DFT results

Compound & Symmetry & System & Method & Remark & Result \\
\hline
PtAg3 & Pm-3m & r2SCAN structure & PBEsol + Boltzmann transport with a constant mean free path & the same calculation in r2SCAN missed its lab check & ordinary weak-field Hall coefficient at 295 K (negative if electron-like) -0.698 ×10⁻¹⁰ m³/C \\
a-InGaZnO (In:Ga:Zn = 2:1:1) & - & Ga atom (bonded to 4 O at 1.81 to 1.88 Å), defect-free, quenched sample 2 & DFT-r2SCAN & such values missed their lab check; a learned potential made the glass; the sign means little, as η is near 1 & quadrupole coupling C_Q of ⁷¹Ga 14.7 MHz; field-gradient asymmetry η 1 \\
α-quartz SiO2 & P3221 & interstitial Ag, charge 0, spin 1/2, about C2 symmetry, nucleus: Si with 4 O at 1.63 to 1.71 Å and 1 Ag at 2.46 Å, 2.46 Å from the atom with the most spin & DFT-HSE06 & this charge is never the stable one; the isotropic part lacks core polarization & isotropic ²⁹Si hyperfine coupling a -212 MHz; axial ²⁹Si hyperfine coupling b (A∥ = a + 2b) -15.4 MHz \\
PdSi & No. 62 & Pd_i center & PBEsol + transition-state theory with r²SCAN vibrations & the same calculation in r2SCAN missed its lab check on diffusion in compounds & log10 of the defect's own diffusion coefficient in cm²/s at 300 °C (along b) -13.7 \\
amorphous InGaZnO4 (a-InGaZnO4) & - & H atom (of a hydroxyl; nearest O at 0.994 and 1.67 Å; its O has Zn at 1.94 Å (which has 4 O), Ga at 1.94 Å (5 O)) at interstitial H (charge -1; as a hydroxyl; nearest metals Zn at 2.4 Å, Ga at 2.5 Å, Ga at 2.7 Å, Zn at 2.9 Å and Zn at 2.9 Å) & HSE06 on r²SCAN geometries & such values missed their lab check, which had only other elements; a learned potential made the glass; it may ionize in a larger cell; metals trap two of the electrons, and in HSE06 such forms are almost never as stable as charge +1 & quadrupole coupling C_Q of ²H 0.207 MHz; field-gradient asymmetry η 0.10 \\
AlOs & No. 221 & B at a vacancy trap on the Os sublattice & RPBE on rescaled r²SCAN geometries & not checked against measurements & log10 of the vacancies per host atom needed to trap half of the B (100 °C) -9.3; log10 of the vacancies per host atom needed to trap half of the B (400 °C) -6.0; log10 of the vacancies per host atom needed to trap half of the B (800 °C) -4.5 \\
CSi & No. 216 & C PKA, bonded to 4 Si, 184-atom cell at 0 K, kicked about 3° off [100], 52° from pointing at a bonded neighbour, on a line that passes 0.2 Å from the C atom 4.3 Å ahead & r²SCAN molecular dynamics & - & farthest excursion of the struck atom (after a recoil of 11.9 eV) 1.37 Å; farthest excursion of the struck atom (after a recoil of 14.3 eV) 2.02 Å; farthest excursion of the struck atom (after a recoil of 17.2 eV) 2.46 Å; farthest excursion of the struck atom (after a recoil of 18.8 eV) 4.04 Å; farthest excursion of the struck atom (after a recoil of 20.6 eV) 4.09 Å \\
the reaction Ru(CH3)Cp(CO)2(g) + 1/3 CH3OH(g) + 37/6 O2(g) → Ru(s) + 19/3 CO2(g) + 2 CO(g) + 14/3 H2(g) & - & - & rev-vdW-DF2 & this method missed its lab check, putting depositions too far uphill & electronic reaction energy -22.78 eV; reaction free energy with each gas at 1 bar (200 °C) -26.58 eV; reaction free energy with each gas at 1 bar (300 °C) -27.22 eV; reaction free energy with each gas at 1 bar (400 °C) -27.87 eV \\
bare Cu(111) & - & reaction TaCl5 → TaCl4* + Cl* at a full inhibitor layer of butanethiol (bound by BuSH → C4H9S* + ½ H2; 6.1 per nm²), less one molecule per cell,, 1.48 nm² cell & r²SCAN+rVV10 & - & reacting Ta-Cl distance at the transition state 3.17 Å; reacting Cl-Cu distance at the transition state 2.37 Å \\
bare Mo(110) & - & tricarbonyl(trimethylenemethane)ruthenium adsorbed on a full inhibitor layer of butanal (bound by butanal → C4H7O* + ½ H2; 5.9 per nm²), less one molecule per cell,, 1.54 nm² cell & r²SCAN+rVV10 & - & shortest distance from the molecule's C to an inhibitor's H 2.71 Å; height of the precursor's Ru above the undisturbed layer's top heavy atom 2.5 Å; net Bader charge of the adsorbed molecule -0.02 e \\
single Na atom on S-deficient freestanding monolayer 1H-NbS2, one S atom removed from the top surface & - & - & rev-vdW-DF2 & the same calculation in r2SCAN+rVV10 missed its lab check; a site away from the opening is lower & binding energy (at its deepest site, against the free atom, positive if bound) 2.76 eV; energy relative to bulk Na (at its deepest site) -1.74 eV; energy relative to an adatom on the pristine sheet (at its deepest site) 0.43 eV \\
gas-phase dissociation Zr(iPr)Cl3 → ZrCl3 + iPr & - & - & ωB97M-V//ωB97X-D3(BJ) & not checked against measurements & bond dissociation energy at 0 K 2.65 eV \\